According to LAK on r2SCAN geometries, a Zn atom (bonded to 4 O; to 5 O without the defect; 2.35 Å from the defect) at an O vacancy with one H 2.6 Å away (charge +1; as H on metal; the missing O was bonded to 1 In and 3 Zn; the metals nearest to the vacant site are Zn at 2.4 Å, Zn at 2.6 Å, Zn at 2.7 Å, In at 2.9 Å and Zn at 3.1 Å) in amorphous InZnO_x (In/Zn = 1/5) (remark: such values missed their lab check; a learned potential made the glass; includes a lasting rearrangement of the glass; the sign means little, as η is near 1) has a quadrupole coupling C_Q of ⁶⁷Zn of 19.1 MHz.
At the HSE06 (partly with r2SCAN force constants) + T-matrix and Boltzmann transport level, Pb replacing Ga in β-Ga2O3 (octahedral Ga position, defect charge +1, N_defect = 1 x 10^20 cm^-3, carrier scattering of phonons omitted) (remark: the same calculation in r2SCAN missed its lab check on dopants that give free carriers) shows a mean phonon-defect scattering rate from the mass change alone (1.5 THz) of 2.7 ns⁻¹, a mean phonon-defect scattering rate from the mass change alone (2 THz) of 18 ns⁻¹, a mean phonon-defect scattering rate from the mass change alone (3 THz) of 110 ns⁻¹, a mean phonon-defect scattering rate from the mass change alone (4 THz) of 54 ns⁻¹ and a mean phonon-defect scattering rate from the mass change alone (6 THz) of 29 ns⁻¹.
At the DFT (r2SCAN) level, Te_As at the As core of the vacancy-type Frank partial dislocation in cubic GaAs (space group F-43m) ((111) stacking fault bounded by a 1/3⟨111⟩ partial running along ⟨110⟩, minimum-energy core found, linear defect density 1 per 16.0 Å) (remark: this method missed its lab check in Si; includes the potential of a charged line, which depends on the cell) shows a binding energy to the dislocation (positive if they attract, charge +1) of 0.62 eV.
At the ωB97M-V/C-PCM//B3LYP-D4 level, the aqueous cleavage of the Ti-O bond of Ti(OH)F2-OTi(OH)3 (a cluster model of TiO2) by HF2⁻ (3 further explicit waters, etchant at 1 mol/L, an alternative to the lowest path found, a path on which the metal first binds the new group) (remark: this method missed its lab check; the metal has fewer neighbors than in many solids, so may react far more easily than its film; the metal may hold too few waters; ωB97M-V's barriers on metals are below measured ones; forms with a further bridge, which can be much lower, were left out) shows a Gibbs energy barrier at 25 °C (largest rise from the reactants or any minimum reached first) of 72.4 kJ/mol.
According to rev-vdW-DF2, Mo(CH2CHCH2)Cp(CO)2 adsorbed on Mo(110) precovered with 9.1 CO per nm² (1.75 nm² surface supercell) (remark: this method missed its lab check on clean surfaces) has an adsorption energy (negative if bound) of -2.99 eV.
At the DD-r2SCAN level, Sr replacing Hf in HfZrO4 (space group Pc) (M_tot = 1 μ_B at q = -1, M_tot = 0 μ_B at q = -2) (remark: one charge is never the lowest (negative U); such values missed their lab check) shows a vertical emission energy if radiative (electron capture at charge -1) of 3.24 eV.
At the HSE06-D3(BJ)//r2SCAN+rVV10 level, the reaction O-Si(SiCl3)Cl2* + H2 → O-SiH(SiCl3)Cl* + HCl (co-reactant's ligand exchange; following O-H* + Si2Cl6 → O-Si(SiCl3)Cl2* + HCl; the grafted Si is bonded to one O of the surface; SiCl3 = trichlorosilyl) on α-cristobalite SiO2(101) with 4.9 single silanols per nm² (1.63 nm² cell) shows a theoretical gap of the thin slab with its surface states (before the step) of 6.80 eV, a highest occupied level of the slab (before the step, relative to vacuum) of -8.33 eV, a lowest unoccupied level of the slab (before the step, relative to vacuum) of -1.53 eV, a theoretical gap of the thin slab with its surface states (at the transition state) of 5.54 eV, a theoretical gap of the thin slab with its surface states (after the step, with any gaseous product gone) of 6.45 eV and a highest occupied level of the slab (after the step, with any gaseous product gone, relative to vacuum) of -7.99 eV.
At the ωB97X-D3(BJ) level, gaseous NbCl4(NEtMe)⁺ (doublet, cation of: tetrachloro(ethylmethylamido)niobium) (remark: the ion is at best metastable) shows a highest Hirshfeld spin population on one Cl atom of 0.06 and a Hirshfeld spin population on the ethylmethylamido ligand of 0.90.
At the DD-PBE0 on HSE06 geometries level, Ba on Hf's site next to interstitial Li in monoclinic HfO2 (space group P21/c) (charge 0, spin 1/2, about C1 symmetry, nucleus: Li with 4 O at 1.82 to 1.96 Å and 3 Hf at 2.63 to 2.72 Å, part of the defect, 2.88 Å from the atom with the most spin) (remark: this charge is never the stable one) shows an isotropic ⁷Li hyperfine coupling a of -1.48 MHz, an axial ⁷Li hyperfine coupling b (A∥ = a + 2b) of 1.59 MHz, a quadrupole coupling eQVzz/h of ⁷Li of -0.26 MHz and a net spin on the atom (in its Voronoi cell) of -0.003 electrons.
According to r2SCAN+rVV10, hexagonal La2O3(0001), initially bare, with 3.3 O per nm² each replaced by 2 F (surface unit cell of 1.20 nm²) (remark: a rebuilt layer, which a real surface needn't reach) has a highest occupied level of the slab's upper half (relative to vacuum) of -5.42 eV and a lowest unoccupied level of the slab's upper half (relative to vacuum) of -1.76 eV.
At the binary-encounter-Bethe (BEB) theory on G0W0 levels//ωB97X-D3(BJ) level, gaseous SbOBr2 (name: dibromooxoantimony) (remark: not checked against measurements) shows a total electron-impact ionization cross section at 12 eV of 0.580 Å², a total electron-impact ionization cross section at 15 eV of 2.82 Å², a total electron-impact ionization cross section at 20 eV of 6.31 Å², a total electron-impact ionization cross section at 30 eV of 10.6 Å², a total electron-impact ionization cross section at 50 eV of 13.7 Å² and a total electron-impact ionization cross section at 70 eV of 14.0 Å².
According to PBEsol (partly with r2SCAN force constants) + T-matrix and Boltzmann transport, Ge replacing Te in ZnTe (charge state -2, free-carrier scattering neglected, defect concentration 1 × 10²⁰ cm⁻³) (remark: the same calculation in r2SCAN missed its lab check on dopants that give free carriers; the defect's scattering is probably a little low; the change in the bonds probably reaches beyond the atoms calculated) has a mean phonon-defect scattering rate (0.5 THz) of 0.056 ns⁻¹, a mean phonon-defect scattering rate (1 THz) of 2.1 ns⁻¹, a mean phonon-defect scattering rate (1.5 THz) of 48 ns⁻¹ and a mean phonon-defect scattering rate (2 THz) of 33 ns⁻¹.
At the DFT (r2SCAN) level, Na replacing Al in trigonal Ni2Al3 (space group P-3m1) (most stable of the symmetry-inequivalent sites) (remark: not checked against measurements) shows a solution energy (against bulk Na and bulk Al) of 3.14 eV.
At the DFT (r2SCAN) level, an O atom (bonded to 2 In, 1 Ga and 1 Zn; to 2 In and 1 Ga without the defect; 3.87 Å from the defect) at interstitial H (charge +1; as a hydroxyl; nearest metals Zn at 2.3 Å, In at 2.6 Å, In at 2.6 Å, In at 2.6 Å and In at 3.0 Å) in amorphous mixed oxide of indium, gallium and zinc in the atomic proportions 3:1:1 (remark: not checked against measurements; a learned potential made the glass; the structure isn't a minimum in HSE06; includes a lasting rearrangement of the glass; without the cell's charged background, about 0.2 eV higher per unit of positive charge; with the core hole its sign may differ) shows an initial-state O 1s binding-energy shift (relative to its element's mean in the defect-free film) of -0.02 eV and an initial-state O 1s binding-energy shift (relative to the same atom without the defect) of 0.32 eV.
According to DFT (r2SCAN), a V_N–2H complex near the Al2SiO5/GaN(0001) interface (1.5 Å deep in GaN, interface 1, Ga-face (0001) GaN/Al2SiO5) (remark: one site in one model; the defect moves or rebonds away from this site; includes a wider rearrangement of the stack; not checked against measurements) has a binding energy (positive if bound) relative to 2 free H atoms (charge +3 before and after) of 3.36 eV, a binding energy (positive if bound) relative to 2 free H atoms (charge +2 before and after) of 3.60 eV and a binding energy (positive if bound) relative to 2 free H atoms (Fermi level at mid-gap of GaN) of 3.36 eV.
At the BEEF-vdW on rev-vdW-DF2 geometries level, an ordered monolayer of the carboxylic acid C13H26O2 (R-COOH → RCOO* + ½ H2, R = dodecyl) on pristine NiAl(110) (coverage 3.46 molecules nm⁻², 2 per surface cell) (remark: not checked against measurements) shows a reaction energy per molecule (from the uncoated surface and the gas, negative if favourable) of -2.18 eV and a work function of the uncoated surface of 4.89 eV.
At the PBE0-D3(BJ)/SMD//B3LYP-D4 level, aqueous scission of the Si-Si bond in SiF2-Si by F⁻ together with NH4⁺ on the edge of a 10-atom silicon cage terminated with H, a cluster model of Si (100) (3 more waters included explicitly, 1 mol dm⁻³ etchant with its components already associated, proceeds associatively) (remark: this method missed its lab check; in ωB97M-V/SMD it lies below a neighboring minimum, so is no barrier from that side) shows a Gibbs energy of the third transition state relative to the separated reactants (Si-O forms, 25 °C) of 48.7 kJ/mol.
At the PBEsol ΔSCF on HSE06 geometries level, a Ga atom (bonded to 3 N at 1.96 to 2.00 Å; 1.9 Å from the defect's centre; 3.5 Å into the Al0.25Ga0.75N from the interface at the N face (000-1) of GaN) at an N vacancy (charge 0; spin moment 1 μB; 4.1 Å into the Al0.25Ga0.75N from the interface at the N face (000-1) of GaN) in a stack of coherent epitaxial film of Al0.25Ga0.75N on the (0001) surface of GaN (remark: atoms' shifts narrowly missed their lab check; one small model of the interface; the alloy is an ordered stand-in; includes this model's interface dipole) shows an initial-state part of the Ga 2p shift (relative to the mean line inside the GaN without the defect) of 0.34 eV and a final-state (screening) part of the Ga 2p shift (relative to the mean line inside the GaN without the defect) of -0.56 eV.
According to DFT (r2SCAN), Zn replacing Al in α-Al2O3 (M_tot = 1 μ_B at q = 0, M_tot = 0 μ_B at q = -1) (remark: from an extrapolated curve; such values missed their lab check) has a relaxation energy (charge 0, from the geometry of charge -1) of 0.67 eV and a Huang Rhys factor (charge 0, from the geometry of charge -1) of 9.6.
At the DFT (r2SCAN) level, an In atom (bonded to 6 O; 3.78 Å from the defect) at an O vacancy holding one H (charge -1; as H on metal; the missing O was bonded to 2 Ga and 1 Zn; nearest metals Ga at 1.5 Å, Ga at 1.5 Å, Zn at 2.0 Å, Zn at 3.8 Å and In at 3.8 Å) in amorphous-phase InGaZnO4 (remark: not checked against measurements; a learned potential made the glass; metals trap two of the electrons, and in HSE06 such forms are almost never as stable as charge +1; without the cell's charged background, about 0.2 eV higher per unit of positive charge; with the core hole its sign may differ) shows an initial-state In 1s binding-energy shift (relative to its element's mean in the defect-free film) of -0.18 eV and an initial-state In 1s binding-energy shift (relative to the same atom without the defect) of -0.01 eV.
At the r2SCAN+rVV10//rev-vdW-DF2 level, Zr(cyclo[CCHCHCHCH])Cl3 adsorbed on Si-terminated ZrSi2(021) (axes c < a < b) (remark: the same calculation in rev-vdW-DF2 missed its lab check) shows a formation energy (against Zr(s), CH4(g), HCl(g) and H2(g)) of -0.52 eV.
According to RPBE//rev-vdW-DF2, the reaction Ir(MeCp)(cod)* → Ir(cod)* + (MeCp)* on Ir(211) precovered with 7.7 CO per nm² (1.82 nm² cell, cod: 1,5-cyclooctadiene) (remark: no saddle, and the path may rise further) has an energy of the proposed path's top relative to the gas-phase reactant of 5.38 eV.
At the ωB97M-V//ωB97X-D3(BJ) level, the gas-phase formation of MoOCl2F2 and HCl from MoOCl3F and HF by protonolysis shows a Eckart tunneling factor at the highest transition state (100 °C) of 1.2, a Eckart tunneling factor at the highest transition state (200 °C) of 1.1, a Eckart tunneling factor at the highest transition state (300 °C) of 1.1 and a Eckart tunneling factor at the highest transition state (400 °C) of 1.1.
At the PBEsol (partly with r2SCAN force constants) + T-matrix and Boltzmann transport level, Cr on Zn's site in wurtzite ZnO (space group P63mc) (charge +1, 3 unpaired electrons, no free-carrier scattering, 1e20 defects/cm³) (remark: the same calculation in r2SCAN missed its lab check on dopants that give free carriers; the defect's scattering is probably a little low; leaves out scattering by the defect's spin or reorientation; the force constants are rough; sensitive to a small gap between the defect's levels) shows a mean phonon-defect scattering rate (1.5 THz) of 18 ns⁻¹, a mean phonon-defect scattering rate (2 THz) of 56 ns⁻¹, a mean phonon-defect scattering rate (3 THz) of 57 ns⁻¹ and a mean phonon-defect scattering rate (4 THz) of 46 ns⁻¹.